DFT results

We ran optB88-vdW on CdZnCl₄ in P222₁ and found that its hole effective mass mh* harmonically averaged over directions is 1.253 m0. We ran PET-OMat-S (machine-learned potential) on chalcostibite copper antimony disulfide (+1% [001] uniaxial strain, lateral dimensions fixed) and found that its energy relative to the unstrained structure is 0.441 meV/atom and its applied uniaxial stress (σ > 0 for tension) is 0.652 GPa. When IrSrSi in P4/nmm is calculated with DFT-HSE06, the V/N is 24.4 A^3/atom. When AuPdLaCa in Amm2 (constrained to the CaLaPdCu lattice) is calculated with TPSS, the D(E) averaged from about 0.2 eV below to about 0.2 eV above EF is 0.625 states/eV per atom and the ⟨vF⟩ is 4.465 10⁵ m/s. When AlIrBe₄ in F4̄3m is calculated with DFT-PBEsol, the hole effective mass mh* harmonically averaged over directions is 0.290 m0, the Hill shear modulus is 175.5 GPa, the VRH Young's modulus is 402.7 GPa, the C11 is 436.8 GPa and the C12 is 67.25 GPa. When Ga₆InAs₅Sb₂ in Imm2 (under biaxial strain of +1% in the (001) plane) is calculated with DFT-PBEsol, the energy relative to the unstrained structure is 1.460 meV/atom and the mean biaxial stress (tension positive) is 0.923 GPa. When HfCo₂Ge₂ in I4/mmm is calculated with WC, the D(E) averaged from about 0.2 eV below to about 0.2 eV above EF is 0.611 states/eV per atom. We ran DFT-HSE06 on tetragonal yttrium dicarbide and found that its computed E_gap is 0.00 eV. When it is measured, the band gap is 0 eV (CaC2 type (C11a), body-centred tetragonal, a metal, no gap). When AlAsO4 in F-43m is calculated with DFT-PBEsol (remark: without LO-TO splitting), the highest Γ-point phonon frequency is 1075 cm⁻¹. When Fe2CoSi in C2/m is calculated with DFT-r2SCAN, the V/N is 11.2 A^3/atom. We ran WC on Al2AsSb in P3m1 (remark: doubtful: the gap is so narrow that the bands may be inverted) and found that its conduction-band effective mass is 0.09 m0. When Na₂TeI₆ in P3̄1m is calculated with rVV10, the hole effective mass mh* harmonically averaged over directions is 0.990 m0, the Hill shear modulus is 4.76 GPa, the VRH Young's modulus is 12.65 GPa, the C11 is 23.43 GPa and the C12 is 8.39 GPa. When CoNiO₂ in R3̄m is calculated with AM05, the V/N is 9.3 A^3/atom. When Al₃Ti₄ in P6/mmm is calculated with DFT-PBEsol, the bulk modulus K is 122 GPa. We ran r²SCAN+D3(BJ)-ATM+SOC on MgK₂SiS₄ in I4̄2m and found that its computed E_gap is 4.26 eV. We ran DFT-PBEsol on Li₃FrS₂ in P3̄m1 (+2% biaxial (101̄0) strain at constant perpendicular cell length) (remark: without LO-TO splitting) and found that its highest Γ-point phonon frequency is 652 cm⁻¹.